Calculated properties

Formula & Symmetry & Case & Functional & Remark & Result \\
\hline
ThCd$_2$ & - & slab model of the (11$\bar{2}$0) surface, about 8 Å thick & r²SCAN & - & density of states within about 0.2 eV of the Fermi energy 0.971 states/eV per atom \\
NbN & - & slab model of the (10$\bar{1}$0) surface, about 8 Å thick, with Ta for the outermost Nb & LDA & - & density of states within about 0.2 eV of the Fermi energy 0.477 states/eV per atom \\
RuIrSi$_2$ & P4/mmm & (110) face, 10.5 Å film & r²SCAN & - & density of states within about 0.2 eV of the Fermi energy 0.324 states/eV per atom \\
V$_2$WTi & Fm$\bar{3}$m & - & PBE & - & density of states within about 0.2 eV of the Fermi energy 1.687 states/eV per atom; Fermi velocity averaged over the Fermi surface 3.746 10⁵ m/s \\
VTaC$_2$ & P4/mmm & (110) face, 8.6 Å film & LDA & - & density of states within about 0.2 eV of the Fermi energy 0.547 states/eV per atom \\
LuNi$_2$B$_2$C & I4/mmm & (100) face, 3.5 Å film & PBEsol & - & density of states within about 0.2 eV of the Fermi energy 0.552 states/eV per atom \\
FePt & - & slab model of the (110) surface, about 11 Å thick ({100} on the underlying cubic axes), with Ni for the outermost Fe & PBEsol & - & density of states within about 0.2 eV of the Fermi energy 0.783 states/eV per atom; electron spin polarization in an energy window around E$_F$ -27.86 %; largest atomic spin magnetic moment 2.995 μB \\
CrMnTe$_2$ & R3m & (11$\bar{2}$0) face, 6.6 Å film & PBEsol & - & density of states within about 0.2 eV of the Fermi energy 0.498 states/eV per atom; electron spin polarization in an energy window around E$_F$ 86.99 %; largest atomic spin magnetic moment 4.587 μB \\
TiGeSi & Fdd2 & - & PBEsol & - & density of states within about 0.2 eV of the Fermi energy 0.363 states/eV per atom \\
bcc Au & - & - & LDA & doubtful & density of states within about 0.2 eV of the Fermi energy 0.275 states/eV per atom \\
PtCu & R-3m & (10-11) surface, 4.6 Å film & LDA & - & density of states within about 0.2 eV of the Fermi energy 0.794 states/eV per atom \\
MnTe$_2$ & Pa$\bar{3}$ & (001) face, 9.6 Å film & PBE & - & density of states within about 0.2 eV of the Fermi energy 0.663 states/eV per atom; electron spin polarization in an energy window around E$_F$ -5.03 %; largest atomic spin magnetic moment 3.594 μB \\